Computed values

LDA gives an ultrathin sheet of TaSnS$_3$Se (+1% biaxial strain in its plane) an electron work function of 5.65 eV.
PBEsol gives a sheet of Ti4Se4TeS3 (remark: doubtful) an electron work function of 5.31 eV.